PBE run on PbSe, sheet (remark: doubtful) finished: electron affinity χ = 4.5 eV